Simulation summary

* HfZrV₂S₈ [P2/m, monoclinic], no spin: DFT (LDA) (remark: doubtful: it includes the strain energy of another functional's geometry) energy relative to the ferromagnetic start -27.90 meV per V atom
* cubic PbVO₃, spins alternating (110) planes: DFT (r2SCAN) (remark: doubtful: it includes the strain energy of another functional's geometry) energy relative to the ferromagnetic start 50.36 meV per V atom